Calculated properties

DFT (PBEsol) run on Pt3Fe3V2 (No. 21) (remark: doubtful: the cell and its end members may not have kept one structure) finished: ΔE_mix vs. I4/mmm VPt3 and I4/mmm VFe3 = -101.4 meV atom⁻¹